DFT results

Within r2SCAN, Cs₂Li₂RhO₄ in Immm, orthorhombic is found to have a me* (DOS) of 13 m0, a NC (300 K) of 1.2e+21 per cm³, a ΔE to next CB (same spin) of 0.38 eV, a hole eff. mass of 5.8 m0, a hole density-of-states effective mass of 6.9 m0 and a hole effective density of states (Nv) at room temperature of 4.5e+20 per cm³.

manganese tetrafluoride (MnF₄) in I4₁/a, tetragonal was studied in r²SCAN+U, where its me* (DOS) equals 7.0 m0, its NC (300 K) equals 4.7e+20 per cm³, its ΔE to next CB (same spin) equals 0.00 eV, its hole eff. mass equals 23 m0, its hole density-of-states effective mass equals 11 m0 and its hole effective density of states (Nv) at room temperature equals 9.7e+20 per cm³.

Within r²SCAN+U+rVV10, CsSrCrCl₆ in P312, trigonal is found to have a me* (DOS) of 9.9 m0, a NC (300 K) of 7.8e+20 per cm³, a ΔE to next CB (same spin) of 0.00 eV, an energy separation to the opposite-spin conduction band minimum of 1.35 eV, a hole eff. mass of 21 m0 and a hole density-of-states effective mass of 11 m0.

Within r2SCAN, KAgTiF6 in P312 is found to have a me* (DOS) of 22 m0, a NC (300 K) of 2.5e+21 per cm³, an energy separation between the two lowest conduction bands of 0.05 eV, a hole eff. mass of 44 m0, a hole density-of-states effective mass of 34 m0 and a hole effective density of states (Nv) at room temperature of 4.9e+21 per cm³.

Within r2SCAN, ytterbium(II) borohydride (Yb(BH₄)₂) in Fddd, orthorhombic is found to have a me* (DOS) of 0.53 m0, a NC (300 K) of 9.8e+18 per cm³, an energy separation between the two lowest conduction bands of 0.88 eV, a hole density-of-states effective mass of 34 m0, a hole effective density of states (Nv) at room temperature of 5e+21 per cm³ and a valence-band separation Ev1 − Ev2 of 0.00 eV.

Within r²SCAN+rVV10, PaBr₁₁ in P1̄, triclinic is found to have a me* (DOS) of 11 m0, a NC (300 K) of 9.6e+20 per cm³, an energy separation between the two lowest conduction bands of 0.08 eV, a hole eff. mass of 5.3 m0, a hole density-of-states effective mass of 7.6 m0 and a hole effective density of states (Nv) at room temperature of 5.2e+20 per cm³.

Within r2SCAN, Zn₂SnSiAs₄ in I4̄, tetragonal is found to have a me* (DOS) of 0.074 m0, a NC (300 K) of 5.1e+17 per cm³, an energy separation between the two lowest conduction bands of 0.57 eV, a hole eff. mass of 0.40 m0, a hole density-of-states effective mass of 1.0 m0 and a hole effective density of states (Nv) at room temperature of 2.7e+19 per cm³.

Cu₂Fe₂Ge₄O₁₃ in P2₁/m, monoclinic was studied in r²SCAN+U, where its me* (DOS) equals 23 m0, its NC (300 K) equals 2.7e+21 per cm³, its ΔE to next CB (same spin) equals 0.00 eV, its hole eff. mass equals 16 m0, its hole density-of-states effective mass equals 11 m0 and its hole effective density of states (Nv) at room temperature equals 8.6e+20 per cm³.

Within r²SCAN+rVV10, SrLaBi₂S₆ in P2₁/c, monoclinic is found to have a me* (DOS) of 1.7 m0, a NC (300 K) of 5.6e+19 per cm³, an energy separation between the two lowest conduction bands of 0.00 eV, a hole eff. mass of 1.2 m0, a hole density-of-states effective mass of 2.2 m0 and a hole effective density of states (Nv) at room temperature of 8e+19 per cm³.

ZnV₃O₈ in Iba2, orthorhombic was studied in r²SCAN+U, where its me* (DOS) equals 3.2 m0, its NC (300 K) equals 1.4e+20 per cm³, its ΔE to next CB (same spin) equals 0.01 eV, its energy separation to the opposite-spin conduction band minimum equals 0.10 eV, its hole eff. mass equals 12 m0 and its hole density-of-states effective mass equals 8.0 m0.

Within r²SCAN+rVV10, Cs₂BaI₄ in C2/m, monoclinic is found to have a me* (DOS) of 0.80 m0, a NC (300 K) of 1.8e+19 per cm³, an energy separation between the two lowest conduction bands of 1.18 eV, a hole eff. mass of 1.1 m0, a hole density-of-states effective mass of 1.4 m0 and a hole effective density of states (Nv) at room temperature of 4.1e+19 per cm³.

Within r2SCAN, K₂NpSnO₆ in Fm3̄m, cubic is found to have a me* (DOS) of 2.2 m0, a NC (300 K) of 8.4e+19 per cm³, a ΔE to next CB (same spin) of 0.18 eV, a hole density-of-states effective mass of 40 m0, a hole effective density of states (Nv) at room temperature of 6.3e+21 per cm³ and a VB1–VB2 splitting in the spin channel of the VBM of 0.36 eV.

C₁₂H₁₅NO₂ in P2₁, monoclinic was studied in r²SCAN+rVV10, where its me* (DOS) equals 4.7 m0, its NC (300 K) equals 2.6e+20 per cm³, its energy separation between the two lowest conduction bands equals 0.23 eV, its hole eff. mass equals 14 m0, its hole density-of-states effective mass equals 9.5 m0 and its hole effective density of states (Nv) at room temperature equals 7.4e+20 per cm³.

FeSn2F11 in Ibam was studied in r²SCAN+U, where its me* (DOS) equals 32 m0, its NC (300 K) equals 4.6e+21 per cm³, its ΔE to next CB (same spin) equals 0.08 eV, its hole eff. mass equals 8.2 m0, its hole density-of-states effective mass equals 9.6 m0 and its hole effective density of states (Nv) at room temperature equals 7.4e+20 per cm³.

Within r²SCAN+rVV10, C2H8Cl2N4NiS2 in Cc is found to have a me* (DOS) of 19 m0, a NC (300 K) of 2.2e+21 per cm³, a ΔE to next CB (same spin) of 0.00 eV, an energy separation to the opposite-spin conduction band minimum of 2.22 eV, a hole eff. mass of 5.0 m0 and a hole density-of-states effective mass of 5.1 m0.

Within r2SCAN, FrBe₄As₃ in P4/mmm, tetragonal is found to have a me* (DOS) of 0.37 m0, a NC (300 K) of 5.7e+18 per cm³, an energy separation between the two lowest conduction bands of 0.82 eV, a hole eff. mass of 0.37 m0, a hole density-of-states effective mass of 1.4 m0 and a hole effective density of states (Nv) at room temperature of 4.1e+19 per cm³.

(NH4)2NaCrF6 in Fm-3m was studied in r²SCAN+U, where its me* (DOS) equals 4.2 m0, its NC (300 K) equals 2.1e+20 per cm³, its ΔE to next CB (same spin) equals 0.17 eV, its energy separation to the opposite-spin conduction band minimum equals 0.81 eV, its hole eff. mass equals 24 m0 and its hole density-of-states effective mass equals 26 m0.

C₁₆H₁₁Cl₂NO₄ in P1̄, triclinic was studied in r²SCAN+rVV10, where its me* (DOS) equals 7.7 m0, its NC (300 K) equals 5.3e+20 per cm³, its energy separation between the two lowest conduction bands equals 0.01 eV, its hole eff. mass equals 12 m0, its hole density-of-states effective mass equals 10 m0 and its hole effective density of states (Nv) at room temperature equals 8.2e+20 per cm³.

C₁₄H₁₀ClNO₆ in P1̄, triclinic was studied in r²SCAN+rVV10, where its me* (DOS) equals 5.4 m0, its NC (300 K) equals 3.1e+20 per cm³, its energy separation between the two lowest conduction bands equals 0.06 eV, its hole eff. mass equals 8.3 m0, its hole density-of-states effective mass equals 6.6 m0 and its hole effective density of states (Nv) at room temperature equals 4.3e+20 per cm³.

Ba₂Ir₃SbO₁₂ in C2, monoclinic was studied in r2SCAN, where its me* (DOS) equals 1.3 m0, its NC (300 K) equals 3.9e+19 per cm³, its ΔE to next CB (same spin) equals 0.19 eV, its hole eff. mass equals 6.9 m0, its hole density-of-states effective mass equals 11 m0 and its hole effective density of states (Nv) at room temperature equals 9.1e+20 per cm³.

K2MgZrSe4 in P2/m was studied in r²SCAN+rVV10, where its me* (DOS) equals 1.2 m0, its NC (300 K) equals 3.3e+19 per cm³, its energy separation between the two lowest conduction bands equals 1.05 eV, its hole eff. mass equals 0.90 m0, its hole density-of-states effective mass equals 2.1 m0 and its hole effective density of states (Nv) at room temperature equals 7.9e+19 per cm³.

Within r²SCAN+rVV10, C16H24N6O22 in P-1 is found to have a me* (DOS) of 18 m0, a NC (300 K) of 1.8e+21 per cm³, an energy separation between the two lowest conduction bands of 0.18 eV, a hole eff. mass of 9.9 m0, a hole density-of-states effective mass of 11 m0 and a hole effective density of states (Nv) at room temperature of 8.7e+20 per cm³.

Ba₂CdSbP in P2₁/m, monoclinic was studied in r²SCAN+rVV10, where its me* (DOS) equals 1.7 m0, its NC (300 K) equals 5.8e+19 per cm³, its energy separation between the two lowest conduction bands equals 0.00 eV, its hole eff. mass equals 0.25 m0, its hole density-of-states effective mass equals 0.43 m0 and its hole effective density of states (Nv) at room temperature equals 7.1e+18 per cm³.

Within r²SCAN+rVV10, SO2F2 in P41212 is found to have a me* (DOS) of 0.71 m0, a NC (300 K) of 1.5e+19 per cm³, an energy separation between the two lowest conduction bands of 0.75 eV, a hole eff. mass of 49 m0, a hole density-of-states effective mass of 38 m0 and a hole effective density of states (Nv) at room temperature of 5.8e+21 per cm³.

Within r2SCAN, KRhF₄ in C2/c, monoclinic is found to have a me* (DOS) of 6.5 m0, a NC (300 K) of 4.2e+20 per cm³, an energy separation between the two lowest conduction bands of 0.80 eV, a hole eff. mass of 7.4 m0, a hole density-of-states effective mass of 18 m0 and a hole effective density of states (Nv) at room temperature of 1.9e+21 per cm³.

Within r²SCAN+rVV10, tin dichloride difluoride (SnCl₂F₂) in P1̄, triclinic is found to have a me* (DOS) of 0.75 m0, a NC (300 K) of 1.6e+19 per cm³, an energy separation between the two lowest conduction bands of 1.53 eV, a hole eff. mass of 2.4 m0, a hole density-of-states effective mass of 6.8 m0 and a hole effective density of states (Nv) at room temperature of 4.5e+20 per cm³.

Mg₂FeRuO₆ in R3, rhombohedral was studied in r²SCAN+U, where its me* (DOS) equals 3.1 m0, its NC (300 K) equals 1.4e+20 per cm³, its ΔE to next CB (same spin) equals 0.23 eV, its energy separation to the opposite-spin conduction band minimum equals 0.84 eV, its hole eff. mass equals 3.3 m0 and its hole density-of-states effective mass equals 6.6 m0.

C₁₀H₆OS₂ in P2₁2₁2₁, orthorhombic was studied in r²SCAN+rVV10, where its me* (DOS) equals 9.5 m0, its NC (300 K) equals 7.3e+20 per cm³, its energy separation between the two lowest conduction bands equals 0.00 eV, its hole eff. mass equals 39 m0, its hole density-of-states effective mass equals 18 m0 and its hole effective density of states (Nv) at room temperature equals 1.9e+21 per cm³.

Within r²SCAN+U, BaCuCrF₇ in C2, monoclinic is found to have a me* (DOS) of 12 m0, a NC (300 K) of 1.1e+21 per cm³, a ΔE to next CB (same spin) of 0.00 eV, a hole eff. mass of 28 m0, a hole density-of-states effective mass of 22 m0 and a hole effective density of states (Nv) at room temperature of 2.6e+21 per cm³.

Within r2SCAN, BaSrAg2H6 in C2/c is found to have a me* (DOS) of 1.1 m0, a NC (300 K) of 2.8e+19 per cm³, an energy separation between the two lowest conduction bands of 0.74 eV, a hole eff. mass of 0.43 m0, a hole density-of-states effective mass of 0.70 m0 and a hole effective density of states (Nv) at room temperature of 1.5e+19 per cm³.

Co₂PaUO₈ in I4̄m2, tetragonal was studied in r²SCAN+U, where its me* (DOS) equals 3.5 m0, its NC (300 K) equals 1.6e+20 per cm³, its ΔE to next CB (same spin) equals 0.26 eV, its energy separation to the opposite-spin conduction band minimum equals 0.48 eV, its hole eff. mass equals 2.0 m0 and its hole density-of-states effective mass equals 1.9 m0.

Within r2SCAN, CsRb₂K₃F₆ in C2/m, monoclinic is found to have a me* (DOS) of 0.50 m0, a NC (300 K) of 8.8e+18 per cm³, an energy separation between the two lowest conduction bands of 0.90 eV, a hole eff. mass of 7.8 m0, a hole density-of-states effective mass of 10 m0 and a hole effective density of states (Nv) at room temperature of 8.1e+20 per cm³.